First-principles data

Compound & Case & Theory & Remark & Initial-state O 1s core-level shift (CLS) from the mean O binding energy in the defect-free film [eV] & Initial-state O 1s core-level shift (CLS) from the same atom's binding energy in the pristine structure [eV] \\
\hline
low-density a-InGaZnO4 (ρ = 5.24 g/cm³) & O atom (bonded to 3 In and 1 Zn; to 2 In and 2 Zn without the defect; 2.54 Å from the defect) at an O vacancy holding one H (charge -1; as H on metal; the missing O was bonded to 2 In and 1 Zn; nearest metals In at 1.6 Å, In at 1.8 Å, Zn at 2.2 Å, Zn at 2.6 Å and In at 3.4 Å) & r2SCAN & not checked against measurements; a learned potential made the glass; metals trap two of the electrons, and in HSE06 such forms are almost never as stable as charge +1; without the cell's charged background, about 0.2 eV higher per unit of positive charge; with the core hole its sign may differ & 0.01 & 0.31 \\